Computed values

crystal & case & theory & remark & isotropic ³¹P hyperfine coupling constant [MHz] & dipolar ³¹P hyperfine coupling T (A∥ = A$_{iso}$ + 2T) [MHz] \\
\hline
GaP & Te-on-P substitution next to a vacancy on the Ga sublattice, charge +1, spin 3/2, about C3v symmetry, nucleus: P with 4 Ga at 2.36 Å, 3.79 Å from the atom with the most spin, mean of 6 alike & PBEsol on HSE06 geometries & the ground state is unsure; not a gapped ground state in this method; the isotropic part lacks core polarization; in a test radical the isotropic part was over 25% off the all-electron value & 9.26 & 6.53 \\